Computed values

[GGA-PBEsol] Au3Ag3Sn2 in Pmm2, +0.8% uniaxial strain parallel to [010] (remark: doubtful): average DOS within approximately ±0.2 eV of the Fermi level = 0.307 states/eV per atom